DFT results

Formula	Space group	Theory	Mass density [g/cc]	Energy relative to the most stable decomposition products [meV atom⁻¹]	Crystal binding energy relative to isolated atoms [eV atom⁻¹]	Electronic DOS g(EF) [per eV per atom]
Sc2In2N3	P-3m1	r2SCAN	6.21	69	5.09	0.08